{"compound": "L12 CoPt3 (111) surface", "system": "t_film = 11.1 Å", "method": "vdW-DF-cx+SOC", "remark": "doubtful: it includes the strain energy of another functional's geometry", "surface energy [J/m2]": 2.14}
{"compound": "Ti4VN4 (001) surface", "space_group": "I4/m", "system": "t_film = 6.3 Å", "method": "DFT (PBEsol)", "work function [eV]": 3.07}
{"compound": "Ti2MoAlC2", "space_group": "P6_3mc", "system": "Ga_{Al}, site fraction 1/8", "method": "DFT (r2SCAN)", "substitution energy [eV]": 0.00}
{"compound": "LaYAgCu", "system": "(110)-cut slab, t ≈ 8 Å, outermost Ag atoms replaced with Au", "method": "MS1", "theoretical band gap [eV]": 0.00}